DFT results

Formula & Space group & System & Theory & Result \\
\hline
Zr3Pd4Sb4 & P1 & - & BEEF-vdW & density of states within about 0.4 eV of the Fermi energy 0.366 states/eV per atom \\
tetragonal MoFePt$_{14}$ & No. 123 & neutral antisite Mo on the Pt sublattice (site 3 of 5), 32-atom cell, chemical potentials of the pure elements & DFT-r2SCAN & E$_f$ -0.97 eV \\
orthorhombic Pd$_5$AuInSb & No. 38 & - & MS1 & average volume per atom 16.2 Å³ per atom \\
Mg2B & P-3m1 & - & PET-MAD-S 1.6 (machine-learned potential) & average volume per atom 15.8 Å³ per atom \\
orthorhombic CuZnAs & No. 36 & - & DFT (LDA) & density of states within about 0.4 eV of the Fermi energy 0.092 states/eV per atom \\
La2Rh2Pd & Immm & (100) surface, 9.1 Å film & DFT-r2SCAN & vacuum work function 2.96 eV \\
tetragonal SrCu$_2$O$_4$ & No. 88 & Se substitutional on O, 1 in every 16 substituted & DFT-HSE06 & a-axis lattice constant 6.098 angstrom; c-axis lattice parameter 9.542 angstrom; mean dopant-site bond length (CN = 2) 2.201 angstrom; ΔV/V (per-atom volumes) 5.884 % \\
orthorhombic Ir$_{12}$Ni$_3$Ru & No. 71 & - & DFT-PBEsol & density of states within about 0.4 eV of the Fermi energy 1.135 states/eV per atom; Ir$_3$Ni–Ir$_3$Ru mixing energy (I4/mmm endmembers as reference) 5.975 meV/atom \\
tetragonal BaPbCl$_4$ & No. 123 & neutral missing Pb atom, 24-atom cell, chemical potentials of the pure elements & BLYP & E$_f$ 6.01 eV \\
trigonal ScHfN & No. 156 & (11$\bar{2}$0)-oriented surface, 4.8-Å-thick slab & optB88-vdW & calculated electronic band gap 0.00 eV \\
SnPtS2Se2 & C2 & Fe substituting for Sn, 1 in 4 & MS1 & M$_{tot}$ per cell 4 Bohr magnetons; maximum local spin moment 3.323 Bohr magnetons \\
rhombohedral Au$_2$In$_2$SnBi & No. 160 & - & PET-OMat-S (machine-learned potential) & bulk modulus B$_0$ 58 GPa \\
trigonal SrSbAsO$_6$ & No. 149 & neutral interstitial H, 27-atom supercell & DFT-HSE06 & maximum atomic displacement in the host lattice 0.680 angstrom \\
triclinic InGa$_3$Al$_4$Sb$_7$As & No. 1 & - & PET-OMAD-S (machine-learned potential) & average volume per atom 28.7 Å³ per atom \\
orthorhombic IrGe & No. 62 & (100)-oriented surface, 5.6-Å-thick slab & DFT-r2SCAN & vacuum work function 5.02 eV \\
tetragonal NdZnAsO & No. 129 & (101)-oriented surface, 3.6-Å-thick slab & HISS & net magnetization 0.75 Bohr magnetons per atom \\